First-principles data

formula	symmetry	case	functional	remark	result	experimental value
Ca6SnO8	Fm-3m	p-type carriers	HSE06 + SOC	-	thermopower at 300 K for a doping level of 1e+18 cm⁻³ 781 μV K⁻¹; thermopower at 300 K for a doping level of 1e+19 cm⁻³ 583 μV K⁻¹; thermopower at 300 K for a doping level of 1e+20 cm⁻³ 386 μV K⁻¹; thermopower at 300 K for a doping level of 1e+21 cm⁻³ 198 μV K⁻¹	-
double perovskite Cs2AgAuCl6	I4/mmm	-	GW (G0W0 from r2SCAN)	-	calculated band gap Eg 1.18 eV	-
YNi2Ir3	P6/mmm	-	r2SCAN	-	electric field gradient (EFG) Vzz at iridium nuclei -18.6 ×10²¹ V/m²; η of the EFG at Ir 0.13; Ir NQCC (absolute value) 368 MHz; highest ν_NQR(Ir) 184 MHz	-
MnIrCl6	C2	-	r2SCAN+U+rVV10	-	abs(m_spin) on Ir (SOC) 0.23 μ_B	-
SrMn2AsN2	P-1	-	r2SCAN	-	As NQCC (absolute value) 50.6 MHz; highest ν_NQR(As) 26.8 MHz	-
LiY(CN2)2	Pbcn	holes	r2SCAN + SOC	-	maximum power factor divided by relaxation time at 600 K 28 ×10¹⁰ W/(m K² s)	-
TiFeCoGa	F-43m	-	GW (G0W0 from HSE06)	-	calculated Eg (direct) 0.62 eV; Z factor at the valence band edge 0.75; renormalisation factor Z at the conduction-band minimum 0.69	-
BaAuSn4	Cmcm	-	r2SCAN	-	electric field gradient (EFG) Vzz at gold nuclei -5.81 ×10²¹ V/m²; η of the EFG at Au 0.33	-
NiSbF	Pmn21	-	r2SCAN	-	Curie-Weiss temperature θCW -181 K	-
Ba2ZnN2	I4/mmm	Pm on Ba's site, in the growth that favours it most	r2SCAN with HSE06 band edges	further charges may be stable	defect formation energy ΔHD,q (q = +1, EF = EV) -0.42 eV; defect formation energy ΔHD,q (q = 0, EF = EV) 0.84 eV	-
BaCaAl2	C2/m	-	r2SCAN	-	magnetic moment 0.00 μB per atom	-
LiTlO	Pmmn	-	r2SCAN+rVV10 shifted to the HSE06 gap	-	α_dir(589 nm) 15 per μm	-
Ce3Ru2Au2Si4	Immm	197Au Mössbauer spectrum	r2SCAN	-	Au quadrupole splitting 4.11 mm/s; electric field gradient (EFG) Vzz at gold nuclei 38.6 ×10²¹ V/m²; η of the EFG at Au 0.15	-
NbCo	Cmcm	-	r2SCAN	The state that began with all its spins parallel has lost its moments, and lies 30 meV per spin above this order in r2SCAN, which is far less than parallel spins do in the model. So its spins don't follow the model, and none of these values can be relied on	Curie-Weiss temperature θCW -318 K	-
ScNiPt2	I4/mmm	-	r2SCAN	-	η of the EFG at Sc 0.06; electric field gradient (EFG) Vzz at nickel nuclei -9.45 ×10²¹ V/m²; η of the EFG at Ni 0.67	-
RbCdZrF7	Cmcm	electron carriers	r2SCAN + SOC	-	thermopower at 600 K for a doping level of 1e+21 cm⁻³ -20 μV K⁻¹	-
Sn(100) bonded to MgGa2O4(001)	-	-	r2SCAN+rVV10 with HSE06 band edges	-	electron injection barrier 1.80 eV	-
La4IrAsS2	P2/m	-	r2SCAN+rVV10	-	electric field gradient (EFG) Vzz at iridium nuclei 33.1 ×10²¹ V/m²; η of the EFG at Ir 0.24; Ir NQCC (absolute value) 653 MHz; highest ν_NQR(Ir) 330 MHz	-
Hf3Re/a-SiO2 stack	-	-	r2SCAN	a learned potential made the glass; the effective work function missed its lab check	work of separation W_sep without relaxation 2.449 J/m^2	-
interface between a-Sr0.9Al0.1O1.05 and GaN	-	-	r2SCAN	a learned potential made the glass	volumetric mass density of the gate dielectric 4.289 g/cm^3; gate dielectric optical permittivity ε_opt 3.281	-
CaMnSn	P4/nmm	-	r2SCAN + SOC	-	orbital moment of Mn for c-axis magnetisation 0.026 μ_B; μ_orb of Mn (spins ∥ a) 0.020 μ_B	-
Y4IrInGe4	C2/m	193Ir Mössbauer spectrum	r2SCAN	-	Ir quadrupole splitting 2.37 mm/s; electric field gradient (EFG) Vzz at iridium nuclei 13.9 ×10²¹ V/m²; η of the EFG at Ir 0.83	-
CuIn3Se5	P1	-	GW (G0W0 from r2SCAN)	-	calculated Eg (direct) 1.22 eV; calculated energy gap including spin-orbit interaction 1.19 eV; calculated spin-orbit-corrected direct band-gap energy 1.19 eV	CuIn3Se5 (ordered vacancy compound): band gap 1.21 eV
barium metatantalate (BaTa2O6)	P-31m	molybdenum incorporated on the tantalum sublattice (MoTa), in the growth that favours it most	r2SCAN with HSE06 band edges	further charges may be stable	formation energy with the Fermi level at midgap 0.72 eV	-